{"compound": "the reaction Co(CO)3(NO)* → Co(CO)3* + NO* on Si-terminated CoSi2(111) precovered with 3.6 CO per nm²", "system": "1.12 nm² cell", "method": "harmonic transition-state theory on rev-vdW-DF2", "remark": "this method missed its lab check on clean surfaces' barriers; the path may rise further; only an estimate, as no saddle converged; may be too fast, as any rise to the separated fragments isn't counted", "log10 of the forward rate constant in s⁻¹ (200 °C)": 1.8, "log10 of the forward rate constant in s⁻¹ (300 °C)": 3.4, "log10 of the forward rate constant in s⁻¹ (400 °C)": 4.5, "log10 of the reaction probability per collision from the gas (300 °C, if the layer doesn't block it)": -9.8}
{"compound": "p(2×2) asymmetric-dimer model of clean Si(100)", "system": "one impact of a neutral 5 eV H atom, impact along the surface normal, target point offset 0.1 Å from the highest Si, initial lateral distances 0.10 Å to top Si and 1.82 Å to subsurface Si (1.4 Å deep), substrate temperature 0 K, depths referenced to the highest host atom, positive inward", "method": "r2SCAN molecular dynamics", "remark": "one trajectory, not a mean", "gain in potential energy (at 10.5 fs) [eV]": -1.80, "gain in potential energy (at 12.5 fs) [eV]": -0.36, "gain in potential energy (at 14.7 fs) [eV]": -0.01, "gain in potential energy (at 57.7 fs) [eV]": 0.28}
{"compound": "aluminium nitride", "space_group": "P6_3mc, #186", "system": "wurtzite, uniaxial strain perpendicular to the (11-20) plane, in-plane lattice parameters fixed", "method": "DFT-r2SCAN", "lowest phonon frequency (over a small supercell's wavevectors without the translations, negative if imaginary, at 15% tensile strain) [THz]": 5.40, "lowest phonon frequency (over a small supercell's wavevectors without the translations, negative if imaginary, at 21% tensile strain) [THz]": 5.00}
{"compound": "nonpolar orthorhombic Pbcn polymorph of Hf0.5Zr0.5O2 at cation fractions of 6.25% Lu and 6.25% Ta", "system": "zero stress, one Hf14Zr14Lu2Ta2O64 special quasirandom structure (SQS)", "method": "r2SCAN+rVV10", "effective coordination number of Lu": 5.9, "mean bond length of Lu [Å]": 2.186, "effective coordination number of Hf": 5.8, "mean bond length of Hf [Å]": 2.080, "effective coordination number of Zr": 5.8, "mean bond length of Zr [Å]": 2.095}
{"compound": "SiO2 (amorphous, ordinary density, from bond switching)", "system": "one CO2 molecule", "method": "r2SCAN on r2SCAN+rVV10 geometries", "remark": "not checked against measurements; the glass is a bond-switching model", "solution energy at the lowest site (from the free gas, negative if bound, median over 5 cells) [eV]": -0.22}
{"compound": "gaseous Rh(NH2)(OAc)2", "system": "name: bis(acetato)(amido)rhodium", "method": "ωB97X-D3(BJ)", "Hirshfeld charge on the Rh atom [e]": 0.51, "Hirshfeld charge on the amido ligand [e]": -0.04, "Hirshfeld charge on each acetato ligand [e]": -0.24}
{"compound": "amorphous InGaZnO4 generated with a cooling rate of 270 K/ps", "system": "H atom (neighbours Ga at 1.58 Å (which has 3 O); nearest O at 2.64 and 2.71 Å) at an O vacancy holding one H (charge -1; as H on metal; the missing O was bonded to 2 In and 2 Ga; nearest metals Ga at 2.1 Å, In at 2.4 Å, Ga at 2.4 Å, In at 2.8 Å and In at 3.2 Å)", "method": "HSE06 on r2SCAN geometries", "remark": "such values missed their lab check, which had only other elements; a learned potential made the glass; it may ionize in a larger cell; metals trap two of the electrons, and in HSE06 such forms are almost never as stable as charge +1; includes a lasting rearrangement of the glass", "quadrupole coupling C_Q of ²H [MHz]": 0.070, "field-gradient asymmetry η": 0.09}
{"compound": "CH3CCH2(a) → CH3(a) + CH2C(a), TiN(100), N/Ti termination", "method": "harmonic transition-state theory on RPBE//rev-vdW-DF2", "log10 of the forward rate constant in s⁻¹ (200 °C)": -7.5, "log10 of the forward rate constant in s⁻¹ (300 °C)": -4.2, "log10 of the forward rate constant in s⁻¹ (400 °C)": -1.8, "log10 of the backward rate constant in s⁻¹ (300 °C, per site at unit coverages)": 4.0}
{"compound": "unsupported 2-cation-layer ZrO2 (110) slab cleaved from the tetragonal P42/nmc phase", "system": "orientation given in the axes of a 3.6 × 3.6 × 5.2 Å cell, both faces clean, constrained to its original symmetry", "method": "r2SCAN+rVV10", "remark": "not checked against measurements; keeps its phase only while its symmetry is held; the k-mesh can miss a band edge", "electron affinity (from the bulk band edge, mean of both faces) [eV]": 2.90}
{"compound": "Ru(0001), with a quarter layer of O in hcp hollows (2×2)", "system": "C atom (in C2H5; bonded to 3 H and C) of the adsorbed product of the step ZnEt2 → ZnEt* + Et*, coverage 0.99 per nm²", "method": "RPBE ΔSCF on r2SCAN+rVV10 geometries", "remark": "its lab check passed, but had no case like this; the product may have lower forms", "core-level C 1s binding energy (from the Fermi level, calibrated to one measured line) [eV]": 284.35}
{"compound": "wurtzite beryllium monoxide", "system": "H_i, ground-state configuration in each charge state", "method": "DFT-HSE06", "remark": "not checked against measurements", "transition level above the valence band top at a hydrostatic volume change of -1.5% (+1/-1) [eV]": 5.530, "transition level above the valence band top at a hydrostatic volume change of +1.5% (+1/-1) [eV]": 5.486, "transition level above the valence band top at -2% biaxial strain in the (001) plane (+1/-1) [eV]": 5.522, "transition level above the valence band top at +2% biaxial strain in the (001) plane (+1/-1) [eV]": 5.364, "transition level above the valence band top at -1% strain under uniaxial stress along [100] (+1/-1) [eV]": 5.517, "transition level above the valence band top at +1% strain under uniaxial stress along [100] (+1/-1) [eV]": 5.480}
{"compound": "gas-phase reaction RuO4 + Si(OH)3(Si(OH)3) → RuO2(OSi(OH)3)2", "system": "second reactant: a molecular model of an oxygen vacancy, which is an Si-Si bond; surface modeled: silica", "method": "PBE0-D3(BJ)//ωB97X-D3(BJ)", "remark": "not checked against measurements", "reaction enthalpy at 298 K [kJ/mol]": -470.3}